{"formula": "TbFe2B2", "sg": "I4/mmm", "xc": "DFT-r2SCAN", "ρ [g/cm³]": 8.03, "formation energy with respect to competing phases [meV/atom]": 51, "total DOS at the Fermi energy [per eV per atom]": 0.42}
{"formula": "YAlC", "sg": "Cmcm", "xc": "optB86b-vdW", "ρ [g/cm³]": 4.37, "formation energy with respect to competing phases [meV/atom]": -14, "total DOS at the Fermi energy [per eV per atom]": 0.13}